DFT results

When Ba2TaMoO6 (Fm-3m) is calculated with r²SCAN+U, the ΔEf is -3.11 eV atom⁻¹. We ran hybrid DFT (HSE06) on Ba6Mn2PdTe3O18 (P-3m1) and found that its ΔEf is -2.03 eV atom⁻¹. When Sr2NH2(NH2) (Imm2) is calculated with DFT (r2SCAN), the ΔEf is -0.65 eV atom⁻¹. When anti-PbCl2-type Rb2S is calculated with DFT (r2SCAN), the ΔEf is -1.20 eV atom⁻¹. In experiments on Rb2S (Fm-3m), the formation enthalpy is -83.2 kcal/mol (298 K).